We ran LAK on r²SCAN geometries on an O atom (bonded to 2 Ga and 1 Zn; 2.86 Å from the defect) at interstitial H (charge -1; as H on metal; nearest metals Ga at 1.6 Å, Ga at 2.4 Å, In at 2.4 Å, Zn at 2.5 Å and Zn at 3.2 Å) in amorphous In-Ga-Zn oxide (In:Ga:Zn = 1:1:2) (remark: such values missed their lab check; a learned potential made the glass; usually not the lowest form at this charge) and found that its ¹⁷O C_Q is 3.82 MHz.

When an O atom (bonded to 1 Ga and 2 Zn; to 1 In, 1 Ga and 2 Zn without the defect; 3.56 Å from the defect) at an O vacancy holding one H (charge -1; as H on metal; the missing O was bonded to 2 In, 1 Ga and 1 Zn; nearest metals Zn at 1.7 Å, Ga at 1.7 Å, In at 2.0 Å, In at 2.3 Å and Zn at 3.2 Å) in InGaZnO4 (amorphous, quench rate = 3 K/ps) is calculated with r2SCAN (remark: not checked against measurements; a learned potential made the glass; it may ionize in a larger cell; metals trap two of the electrons, and in HSE06 such forms are almost never as stable as charge +1; without the cell's charged background, about 0.2 eV higher per unit of positive charge; with the core hole its sign may differ), the O 1s binding energy shift in the initial-state approximation, relative to the O mean in the pristine film is -0.17 eV and the initial-state O 1s core-level shift (CLS) from the same atom's binding energy in the pristine structure is -0.16 eV.

We ran r²SCAN+rVV10 on the reaction Si-O + HCl → Si-Cl + H-O of one molecule with one Si-O bond in PSG with a 1:8 P:Si atomic ratio (modeled as Si32P4O74) (in the transition-state structure for one 1.63 Å bond of the attacked SiO4 unit, selected for a low-energy TS, the leaving O bridging 2 Si at an angle of 137°) (remark: the glass is a bond-switching model; the highest of 2 saddles) and found that its internuclear distance r between the attacked silicon and the leaving oxygen is 2.26 Å, its distance between the attacked Si and the Cl of the molecule is 2.14 Å, its distance d(Cl–H) between the molecule's Cl and the H being transferred is 2.44 Å and its separation between the departing oxygen and the hydrogen being transferred is 0.98 Å.

When an O atom (bonded to 3 Ga at 1.88 to 1.91 Å) in amorphous Ga2O3 (defect-free, quenched sample 4) is calculated with HSE06 on r²SCAN geometries (remark: such values missed their lab check; a learned potential made the glass), the ¹⁷O C_Q is 6.23 MHz.

We ran scalar-relativistic MP2 on a single gas-phase pair of neutral Ru and Pd atoms (state: lowest found, energy reference: free atoms) (remark: not checked against measurements) and found that its two-body interaction energy at 0.9 Å separation is 325.5 eV, its two-body interaction energy at 1 Å separation is 195.4 eV, its two-body interaction energy at 1.1 Å separation is 119.5 eV, its two-body interaction energy at 1.2 Å separation is 73.35 eV, its two-body interaction energy at 1.3 Å separation is 44.80 eV and its two-body interaction energy at 1.4 Å separation is 26.98 eV.

We ran r²SCAN+rVV10 on 2-atom Au nucleus on a W(110) substrate (lowest-energy structure lying parallel to the surface) and found that its minimum Au–Au distance within the cluster is 3.04 Å, its nearest-neighbour distance to surface W is 2.67 Å, its cluster charge by Bader (QTAIM) partitioning is -1.05 e, its sum of the Hirshfeld spin moments of the cluster atoms is 0.0 Bohr magnetons and its adhesion energy relative to the free cluster frozen in its supported geometry (positive = bound) is 6.93 eV.

When the gas-phase fragmentation of In(O)H⁺ to O⁺ and neutral InH is calculated with ωB97M-V//ωB97X-D3(BJ) (remark: not checked against measurements), the energy of dissociation at 0 K is 8.15 eV.

We ran transition-state theory on rev-vdW-DF2//r²SCAN+rVV10 on the reaction O-[C3H9Si]* + Ti(NMe2)4 → O-Ti(NMe2)3* + [C3H9Si]NMe2 (Ti(NMe2)4 = tetrakis(dimethylamido)titanium) at a full inhibitor layer of (dimethylamino)trimethylsilane (bound by SiMe3(NMe2) + H* → SiC3H9* + C2H7N; 3.4 per nm²), less one molecule per cell, on a-TiO2 with a surface OH coverage of 4.1 per nm² (1.46 nm² supercell, gas pressure 10 Pa) (remark: not checked against measurements; one patch of a glass that a learned potential made; with estimated vibrations) and found that its log10(k/s⁻¹) from the adsorbed state at 250 °C is -11.3.

When Si at the Σ7 (0001) twist grain boundary in hcp Ru (substituting for Ru 3.2 Å from the boundary plane, one solute atom per 1.33 nm²) is calculated with r2SCAN (remark: this method missed its lab check), the solute segregation energy, referenced to a substitutional site in bulk Ru (negative values favour segregation) is 0.07 eV.

We ran HSE06 on a pair made of a substitutional Al impurity at the Hf site and an O vacancy (Al(Hf)–V(O)) in monoclinic HfO2 [#14] (charge +2, spin 1/2, on the O site with 3 Hf at a mean 2.08 Å, about C1 symmetry, nucleus: O with 1 Al at 1.86 Å and 1 Hf at 2.13 Å, with the most spin) and found that its ¹⁷O Fermi contact term is -53.3 MHz, its electron–nuclear dipolar coupling constant T for ¹⁷O (A∥ = A_iso + 2T) is -124 MHz, its C_Q(¹⁷O) is -12.5 MHz, its quadrupolar asymmetry parameter η_Q is 0.21, its atomic spin population (Voronoi partitioning) is 0.810 electrons and its spin-up minus spin-down s occupation in the atom's PAW sphere is 0.013 electrons.

We ran PBEsol on rescaled r²SCAN geometries (VASP) on S on Si's site at the intrinsic stacking fault on (111) in Si [Fd-3m] (charge 0) (remark: not checked against measurements) and found that its ΔE_seg (site adjacent to the fault plane, nearest position, negative = segregation favored) is -0.170 eV.

When AlB2-type ZrB2 (r²SCAN geometry) is calculated with HSE06 + Boltzmann transport with a constant relaxation time (remark: the same calculation in r2SCAN missed its lab check on Hall coefficients for a constant mean free path), the ordinary low-field Hall coefficient R_H for B ∥ a at 295 K (negative for electrons) is -21.1 ×10⁻¹⁰ m³/C, the low-field ordinary Hall coefficient R_H at 295 K for B ∥ c is -12.8 ×10⁻¹⁰ m³/C and the direction-averaged ordinary low-field Hall coefficient R_H at 295 K (negative for electrons) is -18.3 ×10⁻¹⁰ m³/C.